Simulation summary

Compound; Symmetry; System; Functional; Remark; Workfunction [eV]
La3Fe2B2N3(100) surface; I4/mmm; 5.5 Å thick film; PBEsol; -; 2.81
Y5SiSe5(100) surface; C2/m; 12.1 Å thick film; HSE06; doubtful; 3.25
Sc2TeS(11-20) surface; P6_3/mmc; 5.7 Å thick film; r²SCAN+SOC; -; 3.24
V2Mo13(100) surface; P-1; 10.2 Å thick film; BLYP; -; 3.27
Zr5S2; C2/c; (001) surface, 6.4 Å film; BEEF-vdW; -; 3.73
Sr2Ni4GeSi(10-10) surface; P-3m1; 10.5 Å thick film; WC; -; 2.75
VCu2(001) surface; I4/mmm; 11.3 Å thick film; PBEsol; -; 4.21
SrRhAuGa2(110) surface; P4/nmm; 4.4 Å thick film; r²SCAN; -; 3.86
Pt2CuAl(100) surface; I4/mmm; 4.0 Å thick film; optB88-vdW; -; 5.32
ZrTiCu; I4mm; (110) surface, 8.6 Å film; LDA; -; 4.06
InBiO2; -; (10-10) film, about 9 Å thick (on the ordered crystal's own axes), with Sb for the outermost Bi; r²SCAN; doubtful; 4.28
SrRhGa(100) surface; P4/nmm; 17.4 Å thick film; PBEsol; -; 3.03
MnPt2Al(110) surface; P4/mmm; 12.1 Å thick film; LDA; not the ground state; 4.78
Ta3VN4; P-6m2; (11-20) surface, 4.3 Å film; r²SCAN+D3(BJ); -; 4.11
Ca4Sn2N; I41/amd; (001) surface, 14.3 Å film; LDA; -; 3.52
Y2Ni2Sn; P4/mbm; (100) surface, 7.3 Å film; PBEsol; -; 3.18
RuCrP2(010) surface; Pmc2_1; 12.2 Å thick film; r²SCAN; -; 4.09
HfRhSi(001) surface; Pnma; 11.1 Å thick film; MS0; -; 3.72
YbRu2Si2; -; thin film exposing the (100) face, t ≈ 8 Å, outermost Ru atoms replaced with Fe; HSE06; -; 3.80
Ti6In2O; Fm-3m; (111) surface, 19.1 Å film; HISS; -; 4.46
TiRu2Ni3Al4; -; (110) film, about 8 Å thick, with Ag for the outermost Al; r²SCAN; -; 4.64
LaZnGa3; -; thin film exposing the (100) face, thickness t ≈ 9 Å; r²SCAN; -; 4.14
Ru2Ni3Al5; Cmmm; (100) surface, 8.1 Å film; r²SCAN; -; 4.88
Sc4NiCu2Ga(11-20) surface; R-3m; 4.5 Å thick film; PBEsol; -; 3.52